Computed values

Crystal  Symmetry  Case  Functional  Remark  Result
gas-phase dissociation THF⁺ → C4H7O (SMILES [CH]1CCCO1) + H⁺  -  parent molecule: tetrahydrofuran  ωB97M-V//ωB97X-D3(BJ)  not checked against measurements  0 K dissociation energy 8.14 eV
H atom transfer from adsorbed C2H4 to the Si-terminated (112) surface of tetragonal WSi2, leaving CH2CH*  -  -  optB88-vdW//rev-vdW-DF2  the same calculation in rev-vdW-DF2 missed its lab check  activation barrier relative to the adsorbed reactant 1.23 eV; apparent activation barrier, referenced to the gas-phase reactant -0.14 eV
β-Ga2O3  C2/m  C on O's site, charge +3, spin 1/2, on the O site with 3 Ga at a mean 1.91 Å, about C1 symmetry, nucleus: Ga with 5 O at 1.90 to 2.01 Å, 3.41 Å from the atom with the most spin  r2SCAN on HSE06 geometries  this charge is never the stable one; the isotropic part lacks core polarization; in a test radical the isotropic part was over 25% off the all-electron value  A_iso(⁶⁹Ga) 26.1 MHz; axial hyperfine coupling constant b of ⁶⁹Ga (with A∥ = a + 2b) 1.83 MHz
aqueous cleavage of the Ge-Si bond of GeH-Si at a corner of a ten-atom cage cut from silicon and capped with H, as on a (111) face, with Si elsewhere (a cluster model of SiGe) by F⁻  -  3 further explicit waters, etchant at 1 mol/L, direct path with no adduct  r2SCAN-D4/SMD//B3LYP-D4  this method missed its lab check; ωB97M-V's barriers for Ge and SiGe are far above those from measured etch rates  activation free energy at 25 °C (largest rise from the reactants or any earlier minimum) 171.1 kJ/mol; log₁₀(k_TST/s⁻¹) per bond (25 °C, [etchant] = 1 M) -17.2